reaction [Au(C3H3O4)(OH)(H2O)2]⁺ ⇌ [Au(C3H2O4)(OH)(H2O)] + H2O + H⁺ in aqueous solution, ligand, in any protonation state: malonate
functional: ωB97M-V/SMD//B3LYP-D4 with 12 explicit outer waters plus a DLPNO-CCSD(T) correction found without them
remark: the same calculation in ωB97M-V/SMD missed its lab check; the method's mean absolute error on like measurements is 1.9 log units
−log₁₀ Ka (T = 25 °C): 0.2

SiCl3 on Si-terminated PtSi(011) (cell axes b < a < c) pre-covered with 5.1 Cl/nm², slab area 1.58 × 10⁻¹⁴ cm² per cell
functional: optB88-vdW//rev-vdW-DF2
remark: the same calculation in rev-vdW-DF2 missed its lab check on clean surfaces; the surface itself rearranges; the layer rearranges into a higher form than its reference, and a lower one may exist
formation energy taking HCl(g), SiH4(g) and H2(g) as reference states: -2.31 eV
change in adsorbate binding energy from the clean surface (positive = weakened, negative = strengthened): 1.33 eV

low-cristobalite SiO2(101) with 4.9 single silanol groups per square nanometre, reaction O-InEt2* + O3 → O-InEt(OOOEt)* (oxidant's insertion; following O-H* + InEt3 → O-InEt2* + C2H6; the grafted In is bonded to one O and one OH of the surface), slab model with a 1.63 nm² lateral cell
functional: ωB97M-V//r2SCAN+rVV10
remark: not checked against measurements
reaction energy from separated reactants to product: -3.37 eV
reaction energy for the lowest-energy site found, from separated reactants to product: -3.59 eV

a single S adatom on bare InAs(110)
functional: HSE06//r2SCAN+rVV10
remark: the same calculation in r2SCAN+rVV10 missed its lab check on barriers
ΔE_hop, easy direction: 0.795 eV
hopping diffusion barrier along the second easiest direction: 1.367 eV

reaction AlH2(Cp)* → AlH(Cp)* + H* on Al/Cu-terminated η2-CuAl(001) (axes b < c < a)
functional: rev-vdW-DF2
remark: this method puts whole depositions too far uphill
surface reaction energy ΔE, each adsorbate in its own cell: 0.23 eV

amorphous InGaZn4O7 capped with amorphous Al2O3, added F atom (bonded to 2 Al at 1.75 to 1.96 Å with an angle of 100°; 1.8 Å into the amorphous Al2O3 from the interface) at an O vacancy with added 2 F (charge 0; 0.9 Å into the amorphous Al2O3 from the interface) in a stack
functional: PBEsol ΔSCF on HSE06 geometries
remark: atoms' shifts narrowly missed their lab check; one small model of the interface
core-level F 1s binding energy (on a scale that puts the mean O 1s line of the amorphous Al2O3 at 531 eV, calibrated to one measured line of each element): 685.77 eV

zinc blende SiGe, vacancy–B complex (V(Si)–B(Si)), ordered alloy, total magnetic moment 1 μB for q = -2 and 0 μB for q = -3
functional: HISS
remark: the spin is unsure; the same atoms are lower as another defect; a lower electronic state was found; the pair isn't bound at some charges; such barriers missed their lab check, and real ones can be far lower
electron capture barrier Eb (classical, CCD, initial charge state q = -2): 0.04 eV
Marcus barrier for conduction-band electron capture by the -2 charge state: 0.04 eV
Eb (Marcus), hole capture, q = -3: 1.68 eV

non-crystalline Ga-Zn oxide of metal composition Ga:Zn = 2:1, Ga atom (bonded to 4 O; 3.73 Å from the defect) at an O vacancy holding two H (charge 0; as two H on metals; the missing O was bonded to 2 Ga and 2 Zn; nearest metals Ga at 2.2 Å, Ga at 2.4 Å, Zn at 2.5 Å, Zn at 2.6 Å and Ga at 3.6 Å)
functional: HSE06 on r2SCAN geometries
remark: such values missed their lab check; a learned potential made the glass; the sign means little, as η is near 1
C_Q(⁷¹Ga): 19.0 MHz

β-ZrF4(-111), reaction ZrI3* + F* → Zr vacancy + ZrFI3(g) at a top Zr atom (originally bonded to 6 F), 1.80 nm² cell
functional: RPBE//r2SCAN+rVV10
remark: not checked against measurements
desorption energy of the volatile etch product: -0.88 eV

amorphous In-Ga oxide (In:Ga = 1:5), O atom (bonded to 3 Ga; 3.83 Å from the defect) at an O vacancy (charge +2; the missing O was bonded to 1 In and 2 Ga; nearest metals Ga at 1.9 Å, In at 2.2 Å, Ga at 2.3 Å, Ga at 3.2 Å and Ga at 3.3 Å)
functional: r²SCAN
remark: such values missed their lab check; a learned potential made the glass
¹⁷O quadrupolar coupling constant C_Q: 6.66 MHz
asymmetry parameter η of the electric field gradient tensor: 0.23

perovskite BaZrO3 with 2 interstitial H and 1 Ba vacancy in 8 formula units, lowest arrangement found, stress-free, space group Pmm2, pseudocubic axes a ≤ b ≤ c
functional: PBEsol on r2SCAN+rVV10 geometries
remark: this method missed its lab check
electronic dielectric constant along a: 4.80
high-frequency dielectric constant along b: 4.81
ε∞ (E ∥ c): 4.58

perovskite SrTiO3/BaZrO3 (111) superlattice, 2 and 2 cation planes in alternation, σ = 0 cell, space group P1, pc a ≤ b ≤ c, monodomain, clamped, 0 K
functional: r2SCAN+rVV10 with PBEsol's Born charges and ε∞
remark: this method missed its lab check; functionals disagree on how polar it is; the cell is polar, so this may be a frozen ferroelectric's response; omits the quantum motion that keeps real SrTiO3 non-polar
finite-field dielectric constant along the stacking direction between ±1 MV/cm: 109
induced polarization at 1 MV/cm perpendicular to the layers, stiffer sense: 9.38 μC/cm²
energy density stored at 1 MV/cm normal to the layers, in the stiffer sense: 4.52 J/cm³
polarization induced by 1 MV/cm normal to the layers, in the softer sense: 9.80 μC/cm²
U at 1 MV/cm along the stacking direction, softer polarity: 4.77 J/cm³

reaction AlH3(N(CH3)3)* → AlH3* + N(CH3)3* on Al-terminated RuAl(100) precovered with 5.6 Cl per nm², slab area 1.07 × 10⁻¹⁴ cm² per cell
functional: harmonic transition-state theory on RPBE//rev-vdW-DF2
remark: the search may have missed a lower arrangement of the layer; no saddle, and the path may rise further; may be too fast, as any rise to the separated fragments isn't counted
log10(k1/s⁻¹), forward step, T = 200 °C: 5.7
log10(k1/s⁻¹), forward step, T = 300 °C: 7.2
log10(k1/s⁻¹), forward step, T = 400 °C: 8.2
log10(reaction probability per collision from the gas) at 300 °C, site blocking by the layer ignored: 0.0

diamond cubic Si, Na–Au complex (Na(i)–Au(Si)), lowest-energy structure taken separately for each charge
functional: DD-r2SCAN
lowest diagonal component of the elastic dipole tensor in its principal axes, for charge state -1 and a Fermi level at the valence band edge (positive if it swells the crystal): 5.1 eV
median eigenvalue of Pij for q = -1 and EF = Ev (positive = lattice expansion): 12.8 eV
highest principal component of the elastic dipole tensor, P_max (charge state -1, Fermi level at the valence band maximum, positive for expansion of the host): 13.9 eV

amorphous Al2O3 sandwiched between TaN(001) electrodes, Al atom (bonded to 5 O at 1.82 to 2.05 Å; 3.1 Å into the amorphous Al2O3 from the electrode's outer plane) in a stack
functional: PBEsol ΔSCF on r2SCAN geometries
remark: atoms' shifts narrowly missed their lab check; one small model of the interface; the stack has a lower, rebuilt form; a final state screened by an electron from the metal, up to 1 eV under the poorly screened one; the shift's zero is unsure by a few tenths of an eV; the frozen core made Al's shifts 12% off in test molecules
Al 2p core-level shift with respect to the mean binding energy in a-Al2O3 3–5.5 Å from the metal: 0.36 eV
initial-state contribution to the Al 2p core-level shift relative to the mean line in the amorphous Al2O3 at 3 to 5.5 Å from the metal: 0.62 eV
final-state contribution to the Al 2p core-level shift relative to the mean line in amorphous Al2O3 3 to 5.5 Å from the metal: -0.26 eV

non-crystalline In-Ga oxide of metal composition In:Ga = 1:1, In atom (bonded to 6 O; to 5 O without the defect; 3.65 Å from the defect) at interstitial H (charge +1; as a hydroxyl; nearest metals Ga at 2.3 Å, Ga at 2.5 Å, In at 2.7 Å, In at 2.8 Å and Ga at 3.3 Å)
functional: LAK on r2SCAN geometries
remark: such values missed their lab check, which had only other elements; a learned potential made the glass; includes a lasting rearrangement of the glass
C_Q (e²qQ/h) of ¹¹⁵In: -289 MHz